According to HSE, α-B6O has a theoretical band gap of 2.82 eV. According to r²SCAN, InAlS3 (space group R3c) has a density of 4.05 g/cm^3, an E_hull (compound itself excluded from the hull) of 70 meV/atom and a cohesive energy Ec of 3.92 eV atom⁻¹. At the HSE level, CdS2O7 (space group P21) shows a theoretical smallest direct gap of 6.34 eV. At the r²SCAN level, BaPdSn (space group P4/nmm) shows a magnetization M of 0.00 μB/atom. According to r2SCAN+U, Ba5Mo2Tc2O15 (space group P63mc) has an atomic volume of 13.9 Å3/atom. According to r²SCAN, Mn5Fe2S8 (space group P-42m) has an energy lowering from the most stable collinear to a non-collinear spin structure of 1.2 meV per magnetic atom, an energy gain of noncollinear order at fixed geometry of 1.2 meV per magnetic atom, a noncoplanar stabilization energy relative to the most stable coplanar or collinear spin configuration of 0.0 meV per magnetic atom, a stabilisation energy of the lowest-energy order found (collinear or non-collinear) with respect to the candidate's own magnetic order of 1.2 meV per magnetic atom, an angle between the closest noncollinear magnetic moments of 138 ° and a net moment per magnetic atom from an unconstrained noncollinear calculation of 1.86 Bohr magnetons. According to HSE, BeIn2Te4 (space group I-4) has a theoretical band gap of 1.57 eV. At the r2SCAN+rVV10 level, Pb(OH)2·H2O (space group P4bm) shows an atomic volume of 9.2 Å3/atom. According to GGA-PBE, rock-salt EuSe (space group Fm-3m) has a largest atomic magnetic moment of 6.79 Bohr magnetons, a μ_0M_s of 1.43 T, an absolute DOS spin polarization at EF of 84 % and an energy change from FM to the most stable non-FM ordering of 23 meV per magnetic atom. Measurements on it find an ordered moment of 6.96 μB (NaCl type, for Eu, extrapolated to 0 K) and a saturation magnetisation of 1.32 T. According to r2SCAN+D4, (As4S5)(As4S4Cl2) (space group P1) has a heat of formation of -0.22 eV atom⁻¹. According to DD-r2SCANH with spin-orbit coupling, RbSnF3 (space group R3m) has a DD-r2SCANH minimum direct gap minus fundamental gap of 0.00 eV. According to r²SCAN, Mn3Fe3BAs2 (space group P-62m) has a density of 7.64 g/cm^3, a cohesive energy Ec of 4.21 eV atom⁻¹ and a density of states at the Fermi level of 0.25 per eV per atom. According to r2SCAN+U, KNa2Ni3O6 (space group Cm) has a magnetization M of 0.00 μB/atom. According to HSE, Tl2SiOF4 (space group P4/mbm) has a theoretical band gap of 3.94 eV. At the GGA-PBE level, η-TiNi3 shows a density of 7.90 g/cm^3, a cohesive energy Ec of 5.38 eV atom⁻¹ and a density of states at the Fermi level of 0.19 per eV per atom. According to r²SCAN, SrCaSi2N4 (space group P21) has a heat of formation of -1.37 eV atom⁻¹. At the HSE level, Sr2HgF6 (space group I4/mmm) shows a theoretical smallest direct gap of 4.70 eV. At the r²SCAN level, LiCaVO4 (space group I-4) shows a heat of formation of -2.84 eV atom⁻¹. At the r2SCAN+rVV10 level, AgHgOI (space group Pmma) shows a magnetization M of 0.00 μB/atom. According to r2SCAN+rVV10, Pb4CuO5 (space group P4) has a magnetization M of 0.00 μB/atom. At the r2SCAN+rVV10 level, LiSrSbF6 (space group Pmn2_1) shows a density of 4.23 g/cm^3 and a cohesive energy Ec of 4.42 eV atom⁻¹. According to HSE, CaFeO(PO4) (space group C2/c) has an atomic volume of 11.5 Å3/atom. At the HSE level, LuAuO2 (space group R-3m) shows a theoretical smallest direct gap of 3.57 eV and a density of 10.62 g/cm^3. At the r²SCAN level, wurtsalt ZnZrN2 shows a density of 6.24 g/cm^3, an E_hull (compound itself excluded from the hull) of -57 meV/atom and a cohesive energy Ec of 5.31 eV atom⁻¹.